hexagonal lanthanum(III) oxide, vacancy on the La sublattice (V_La), charge 0, spin 1/2, about C1 symmetry, nucleus: La with 7 O at 2.28 to 2.79 Å, 2.63 Å from the atom with the most spin
functional: DFT-HSE06
remark: a lower, rearranged state exists; the state is in doubt; the isotropic part lacks core polarization
isotropic hyperfine constant a_iso of ¹³⁹La: -9.19 MHz
axial component T of the ¹³⁹La A-tensor (A∥ = a_iso + 2T): 0.55 MHz